[r2SCAN+rVV10] CdBeSe2 (space group I-42d, No. 122): mass density = 5.30 g/cm³, energy relative to the most stable decomposition products = 23 meV per atom, atomisation energy per atom = 3.47 eV per atom
[r2SCAN] Ba3US7 (space group Imm2, No. 44): mass density = 4.72 g/cm³, energy relative to the most stable decomposition products = 9 meV per atom, atomisation energy per atom = 4.82 eV per atom
[r2SCAN] Cu2ZnSiTe2Se2 (space group C2): mass density = 5.54 g/cm³, energy relative to the most stable decomposition products = 37 meV per atom, atomisation energy per atom = 3.28 eV per atom
[r2SCAN] YCo3 (space group Cmcm, No. 63): mass density = 7.51 g/cm³, energy relative to the most stable decomposition products = 39 meV per atom, atomisation energy per atom = 4.67 eV per atom, density of states at the Fermi level = 0.65 per eV per atom
[r2SCAN+rVV10] Mg2Hg2Te3Se (space group C2): mass density = 5.87 g/cm³, energy relative to the most stable decomposition products = 69 meV per atom, atomisation energy per atom = 2.55 eV per atom
[r2SCAN+rVV10] Ag2CdSnSe3S (space group Cm, No. 8): mass density = 5.57 g/cm³, energy relative to the most stable decomposition products = 17 meV per atom, atomisation energy per atom = 3.17 eV per atom
[r2SCAN] BaTa2O6 (space group Pbam, No. 55): mass density = 7.92 g/cm³, energy relative to the most stable decomposition products = -47 meV per atom, atomisation energy per atom = 7.17 eV per atom [measured: BaTa2O6 (hexagonal, P6/mmm): density 7.65 g/cm³ (experimental density)]
[r2SCAN+rVV10] CaNb2O6 (space group Pbcn, No. 60): mass density = 4.79 g/cm³, energy relative to the most stable decomposition products = -36 meV per atom, atomisation energy per atom = 6.82 eV per atom [measured: density 4.79 g/cm³ (fersmite, natural mineral, about 6 wt% rare-earth oxides and 2 wt% TiO2)]
[r2SCAN] NbPd6Zn (space group P4/mmm, No. 123): mass density = 11.08 g/cm³, energy relative to the most stable decomposition products = -29 meV per atom, atomisation energy per atom = 4.51 eV per atom, density of states at the Fermi level = 0.37 per eV per atom
[r2SCAN] Sc15IrC8 (space group P3m1, No. 156): mass density = 3.83 g/cm³, energy relative to the most stable decomposition products = 132 meV per atom, atomisation energy per atom = 5.86 eV per atom, density of states at the Fermi level = 0.48 per eV per atom
[r2SCAN+rVV10] SrCu2O2 (space group I41/amd, No. 141): mass density = 5.70 g/cm³, energy relative to the most stable decomposition products = 38 meV per atom, atomisation energy per atom = 4.72 eV per atom [measured: density 5.54 g/cm³ (single crystal, X-ray density, X-ray diffraction)]
[r2SCAN] Pu5AsS4 (space group I4/m, No. 87): mass density = 10.04 g/cm³, energy relative to the most stable decomposition products = 5 meV per atom, atomisation energy per atom = 5.12 eV per atom, density of states at the Fermi level = 0.82 per eV per atom